DFT results

Within PBEsol ΔSCF on r2SCAN geometries, the complex formed by a substitutional Be impurity at the Ga site and a substitutional Zr impurity at the Ga site (Be_Ga–Zr_Ga) in beta-gallium oxide (No. 12) (charge 0, on the Ga site with 4 O at 1.84 to 1.87 Å and the Ga site with 6 O at 1.94 to 2.08 Å, atom: Be with 4 O at 1.62 to 1.74 Å, part of the defect) (remark: such values missed their lab check, which had only other elements) is found to have a Be 1s XPS chemical shift vs. Be on the Ga site (q = -1) of 0.50 eV. The complex formed by a substitutional Be impurity at the Si site and a substitutional Cl impurity at the C site (Be_Si–Cl_C) in 4H-silicon carbide (4H polytype, charge -1, on the Si site with 4 C at 1.88 to 1.89 Å and the C site with 4 Si at 1.88 to 1.90 Å, atom: Be with 3 C at 1.81 Å and 1 Cl at 2.22 Å, part of the defect) was studied in HSE06 ΔSCF on r2SCAN geometries (remark: such values missed their lab check, which had only other elements), where its Be 1s XPS chemical shift vs. Be on the Si site (q = -2) equals 1.18 eV.